Computed values

Crystal & Symmetry & System & Functional & Result \\
\hline
Na$_{3}$Pb$_{2}$ & C2/m & +4.5% shear strain between [001] and [010] & LDA & strain energy per atom 2.133 meV/atom; shear component of the stress tensor 0.508 GPa \\
ordered In$_{0.5}$Ga$_{0.5}$Se & - & two-dimensional crystal, +1% biaxial strain in its plane & PET-OMAD-S (machine-learned potential) & strain energy per atom 1.543 meV/atom; mean in-plane stress (σ$_{xx}$ + σ$_{yy}$)/2 (negative in compression) 0.744 N/m \\
cubic Rb3Bi & Fm-3m & -0.75% uniaxial strain along [111] & r2SCAN & strain energy per atom 0.213 meV/atom; uniaxial stress (tension positive) -0.202 GPa \\
BaPbZr2O6 & Pmm2 & +1% biaxial strain in the (001) plane & LAK & strain energy per atom 2.220 meV/atom; half-trace of the in-plane stress tensor (compression negative) 2.559 GPa \\